Al incorporated on the Si sublattice neighboring N incorporated on the O sublattice in α-quartz silicon(IV) oxide (P3_221) (charge 0, C1 symmetry, atom: the defect's N, with 1 Si and 1 Al as neighbours) was studied in DFT (r2SCAN), where its bond angle Si-N-Al equals 149 degrees.